Simulation summary

Within PBEsol0, ordered Cd0.5Zn0.5O (space group #160) is found to have a computed Eg (direct) of 1.929 eV.

Ga4P3As (space group P-4m2) (-0.8% biaxial strain in the (001) plane) was studied in r2SCAN+D3(BJ), where its computed Eg (direct) equals 1.867 eV.